First-principles data

Compound  Symmetry  Theory  Remark  Electron band mass [m_0]
tetragonal CdMg$_{3}$O$_{4}$  P$\bar{4}$m2  PBEsol+SOC  -  0.31
orthorhombic CsAgCdSe$_{2}$  Cmme  PBEsol+D3  -  0.24
orthorhombic TiSiO$_{4}$  C222$_{1}$  r²SCAN  doubtful  3.81
tetragonal K$_{4}$GaI$_{5}$  I4  GGA-PBEsol  -  0.51
rhombohedral InAl$_{4}$PAs$_{4}$  R3m  r²SCAN  -  0.34
tetragonal K$_{2}$MgCdP$_{2}$  P$\bar{4}$m2  rMGGAC  -  0.23
Cd6SeTe5  P-4m2  r²SCAN  -  0.09
ZnThBr6  C2/m  rVV10  -  0.49
monoclinic Cs$_{2}$K$_{2}$Cd$_{4}$AsP$_{3}$  Cm  HISS  -  0.11
orthorhombic SnGeSi$_{2}$O$_{8}$  Cmm2  GGA-PBEsol  -  0.31
trigonal Ba$_{2}$CaSe$_{3}$  P$\bar{3}$m1  GGA-PBEsol  -  0.39
trigonal Cd$_{3}$ZnSTe$_{3}$  P3m1  BEEF-vdW  doubtful: the gap is so narrow that the bands may be inverted  0.06